Computed values

When ordered Ga0.5Al0.5P in P-4m2, No. 115 is calculated with DFT (r2SCAN), the lowest ω_opt(Γ) (< 0 if imaginary) is 131.1 1/cm.

We ran PET-OMAD-S (machine-learned potential) on InBSb2 in P-4m2, No. 115 (+2% equibiaxial strain in (001)) and found that its lowest ω_opt(Γ) (< 0 if imaginary) is 63.28 1/cm.

When ordered InGa0.5Al0.5Se3 in P-6m2, No. 187 is calculated with DFT (LDA), the lowest ω_opt(Γ) (< 0 if imaginary) is -124.8 1/cm.

We ran rev-vdW-DF2 on NiHg4 in Im-3m, No. 229 and found that its lowest ω_opt(Γ) (< 0 if imaginary) is 36.26 1/cm.

When RbCa4AsO3 in P-6m2, No. 187 (+0.8% uniaxial strain parallel to [0001]) is calculated with DFT (PBE), the lowest ω_opt(Γ) (< 0 if imaginary) is -30.63 1/cm, the mean electronic dielectric constant ε∞ is 4.361 and the mean long-wavelength refractive index is 2.088.

When Ti2PdZn in P4/mmm (-3% biaxial strain in the (001) plane) is calculated with DFT (PBEsol), the lowest ω_opt(Γ) (< 0 if imaginary) is 99.42 1/cm.

We ran DFT (PBE) on Ag2MnSn in Fm-3m, No. 225 and found that its lowest ω_opt(Γ) (< 0 if imaginary) is 95.43 1/cm.

We ran PET-OMAD-S (machine-learned potential) on GaBPSb in R3m, No. 160 and found that its lowest ω_opt(Γ) (< 0 if imaginary) is 82.02 1/cm.

We ran GFN1-xTB (tight binding) on NbW3S8 in P-6m2, No. 187 and found that its lowest ω_opt(Γ) (< 0 if imaginary) is 13.07 1/cm.

When ordered KCl0.5Br0.5 in R-3m, No. 166 ((0001) plane strained biaxially by -3%, remaining dimensions unchanged) is calculated with DFT (PBEsol), the lowest ω_opt(Γ) (< 0 if imaginary) is 96.58 1/cm and the mean electronic dielectric constant ε∞ is 2.594.

We ran PBE+D3(BJ) on Sb2Te2S in R3m, No. 160 and found that its lowest ω_opt(Γ) (< 0 if imaginary) is 51.86 1/cm.

We ran PET-OMAD-S (machine-learned potential) on wurtzite MgO in P63mc, No. 186 (under +2.25% shear between [1-100] and [11-20]) and found that its lowest ω_opt(Γ) (< 0 if imaginary) is 181.6 1/cm.